First-principles data

Calculations on the (100) surface of Ti5Si (Cmmm) (7.8 Å film) with r2SCAN+rVV10 yield a work function φ of 3.97 eV.